LaRu3Pb2 (P6/mmm) / PET-OMat-S (machine-learned potential) / arithmetic mean of the Voigt and Reuss shear moduli 48.29 GPa / Hill-averaged Young's modulus 127.7 GPa / C11 160.4 GPa / C12 88.90 GPa / C13 89.92 GPa / C33 239.8 GPa
In<sub>6</sub>PN<sub>5</sub> (P31m, trigonal) / GFN1-xTB (tight binding) / arithmetic mean of the Voigt and Reuss shear moduli 25.66 GPa / Hill-averaged Young's modulus 68.88 GPa / C11 109.5 GPa / C12 54.62 GPa / C13 51.47 GPa / C33 120.5 GPa
lithium chromium niobium oxide LiCrNbO<sub>4</sub> (Imma, orthorhombic) / MACE-MPA-0 (machine-learned potential) (remark: doubtful: it relaxed to a cell whose proportions differ from the given one's by over 8%) / arithmetic mean of the Voigt and Reuss shear moduli 47.44 GPa / Hill-averaged Young's modulus 125.0 GPa / isotropic Poisson ratio (VRH) 0.318 / longitudinal wave speed c<sub>L</sub> in a polycrystal 6.272 km s⁻¹ / transverse wave speed c<sub>T</sub> in a polycrystalline solid 3.241 km s⁻¹ / θ<sub>D</sub> from elastic constants 480.9 K
intermetallic PdCdInZn (P4mm, tetragonal) / MACE-MPA-0 (machine-learned potential) / arithmetic mean of the Voigt and Reuss shear moduli 16.23 GPa / Hill-averaged Young's modulus 45.25 GPa / C11 74.28 GPa / C12 68.72 GPa / C13 62.69 GPa / C33 114.7 GPa
scheelite hafnium germanate / PET-MAD-S 1.6 (machine-learned potential) / arithmetic mean of the Voigt and Reuss shear moduli 103.3 GPa / Hill-averaged Young's modulus 270.5 GPa / C11 440.3 GPa / C12 181.2 GPa / C13 142.7 GPa / C33 342.6 GPa
magnesium manganese sulfide MgMnS<sub>2</sub> (R3m, rhombohedral) / SevenNet-0 (machine-learned potential) (remark: not the ground state) / arithmetic mean of the Voigt and Reuss shear moduli 19.13 GPa / Hill-averaged Young's modulus 51.26 GPa / C11 81.34 GPa / C12 40.91 GPa / C13 35.62 GPa / C33 92.46 GPa
AuSbS<sub>2</sub> (R-3m, rhombohedral) / PET-OMAD-S (machine-learned potential) / arithmetic mean of the Voigt and Reuss shear moduli 10.31 GPa / Hill-averaged Young's modulus 29.81 GPa / C11 123.5 GPa / C12 92.28 GPa / C13 71.50 GPa / C33 106.1 GPa
tungsten molybdenum nitride WMo<sub>2</sub>N<sub>3</sub> (P6<sub>3</sub>/mmc, hexagonal) / SevenNet-0 (machine-learned potential) / arithmetic mean of the Voigt and Reuss shear moduli 130.5 GPa / Hill-averaged Young's modulus 350.1 GPa / total-energy difference E − E(ordered P-6m2) -1.961 meV atom⁻¹ / isotropic Poisson ratio (VRH) 0.341 / longitudinal wave speed c<sub>L</sub> in a polycrystal 6.931 km s⁻¹ / transverse wave speed c<sub>T</sub> in a polycrystalline solid 3.401 km s⁻¹